Simulation summary

compound, symmetry, system, functional, remark, result, experiment
ordered Sn0.5Ge0.5O2, I41md, -, DFT-PBEsol, -, heat of formation -1.7 eV/atom, -
BaAg2HfO4, C2/m, -, MACE-MPA-0 (machine-learned potential), -, G_Hill 27.07 GPa; Young's modulus (Voigt–Reuss–Hill average) 73.17 GPa, -
Mg2CdHgTe4, Cm, "(010) surface, 7.0 Å film", DFT-PBE, -, calculated energy band gap 1.6 eV, -
ordered AlTe0.5S0.5, -, 2D sheet, DFT-PBEsol, doubtful, VBM depth below vacuum 4.8 eV, -
Zr2SSe2Te, Pm, -, PET-OMat-S (machine-learned potential), doubtful: it includes the strain energy of another functional's geometry, heat of formation -1.3 eV/atom, -
Na2Se2Zn, Ibam, "Se-site N, doped with 12.5% nitrogen", PBE+D4, -, total spin magnetic moment of the cell 1 Bohr magnetons; largest on-site spin moment 0.868 Bohr magnetons, -
ordered Cd0.5Zn0.5Te, P3m1, "Zn-site Mn, 1 out of 9", DFT-HSE06, -, total spin magnetic moment of the cell 5 Bohr magnetons; largest on-site spin moment 4.474 Bohr magnetons, -
LaNiSi2(001) slab, Cmcm, 4.1 Å thin film, DFT-PBE, -, electronic density of states near the Fermi level (within about 0.2 eV) 0.837 states/eV per atom, -
ordered Na0.5Li0.5O2, P2/m, -, DFT-PBEsol, -, minimum nearest-neighbour distance 1.342 Å, -
HfO8SnZr2, I-4, -, SevenNet-l3i5 (machine-learned potential), -, frequency of the highest optical mode at Γ in the computed cell 689.4 cm⁻¹, -
wurtzite AlAs(10-10) slab, P63mc, 14.0 Å thin film, revPBE, -, electron affinity (EA) 3.5 eV, AlAs (F-43m): electron affinity 3.5 eV (approximate value)
wurtzite AlN(10-10) slab, P63mc, 10.8 Å thin film, RPBE, -, VBM depth below vacuum 5.5 eV, "AlN (P63mc): ionisation energy 9.5 eV (air-exposed epitaxial film, unchanged after sputter and anneal, synchrotron ARUPS)"
Li6AgZn, R-3m, "neutral Li-on-Ag antisite, 32-atom cell, from the pure elements", DFT-PBEsol, -, defect formation energy 0.6 eV, -
PtZnZr2(110) slab, P4mm, 7.1 Å thin film, DFT-PBEsol, -, surface energy per unit area 1.6 J m-2, -
marcasite FeTe2, Pnnm, -, DFT-PBE, -, heat of formation -0.2 eV/atom, "formation enthalpy -17.2 kcal/mol, or -0.249 eV/atom (298 K)"
ordered Si2.5Ge0.5N4, Cc, "N-site O (site 8 of 8), 1 out of 16", DFT (LDA), doubtful: it includes the strain energy of another functional's geometry, substitution energy 0.9 eV, -